Computed values

DD-PBE0 on HSE06 geometries gives a silicon atom occupying an aluminum lattice site adjacent to an aluminum monovacancy in aluminum nitride (charge -1, spin 1/2, about C1 symmetry, nucleus: Al with 4 N at 1.86 to 1.89 Å, 1.88 Å from the atom with the most spin) (remark: the isotropic part lacks core polarization) an isotropic ²⁷Al HFCC of -25.7 MHz and a ²⁷Al anisotropic hyperfine constant b (A∥ = a + 2b) of 1.35 MHz.